First-principles data

Formula	Space group	System	Functional	Remark	Formation enthalpy [eV atom⁻¹]
orthorhombic RhPtV₁₀	Pmmm	1 + 1 superlattice	HSE	-	-0.35
monoclinic Pt₂Ni₂Ti	P2/m	1 + 1 superlattice	HSE	doubtful	-0.42